Simulation summary

Al₂MgSc in I4/mmm, No. 139, (112) facet by r²SCAN+rVV10 -> work function 4.0 eV